rock-salt PbSe in Fm-3m by OFR2 (remark: without LO-TO splitting) => highest Γ-point phonon frequency 49 1/cm [experiment: zone-centre TO phonon 44 cm⁻¹ (300 K)]